ordered In0.5Ga0.5Se (#156); LDA (remark: doubtful: the gap is so narrow that the bands may be inverted); electron band mass 0.05 mₑ
Sr3Lu4O9 (#146); optB88-vdW (remark: doubtful: it includes the strain energy of another functional's geometry); formation enthalpy -3.70 eV atom⁻¹
RbScO2 (#166); PBEsol; static dielectric constant ε0 18.8
Sn2TiSSe5 (#156); rVV10; formation enthalpy -0.58 eV atom⁻¹
TaNb5P6 (#38), biaxially strained by -1% in the (100) plane; r2SCAN; computed bandgap 0.00 eV
PbSb2O6 (P-31m), +1.5% uniaxial strain along [1-100]; SevenNet-l3i5 (machine-learned potential); energy relative to the unstrained structure 1.456 meV atom⁻¹; σ (uniaxial, tension positive) 2.047 GPa
ordered In0.6Al0.2Ga0.2P0.2As0.8 (#5), biaxially strained by -3% in the (100) plane; PBEsol; computed lowest direct bandgap 0.307 eV
CaAuIn3 (#107); MACE-MPA-0 (machine-learned potential) (remark: without LO-TO splitting); ω_max(Γ) 161 1/cm
ZnSe (#160), (0001) in-plane biaxial strain of +1.5%, no out-of-plane cell relaxation; PBEsol; electron band mass 0.09 mₑ; vs experimental value: unstrained ZnSe (F-43m): electron mass 0.16 m_e (zone-centre band edge, estimated for 0 K)
Hg3Zn5S6Te2 (P3m1), +1% uniaxial strain along [0001], other dimensions held; HSE06; computed lowest direct bandgap 0.544 eV; energy relative to the unstrained structure 0.858 meV atom⁻¹; σ (uniaxial, tension positive) 1.134 GPa
HfTaSnTe6 (#156), +3% axial strain in the [1-100] direction; rev-vdW-DF2; density of states within about 0.2 eV of the Fermi energy 0.586 states/eV per atom; energy relative to the unstrained structure 4.286 meV atom⁻¹; σ (uniaxial, tension positive) 1.643 GPa
PbSn2Se3 (Immm), +1.5% biaxial strain in the (001) plane; PET-OMat-S (machine-learned potential); energy relative to the unstrained structure 3.110 meV atom⁻¹; average in-plane stress (tensile positive) 1.151 GPa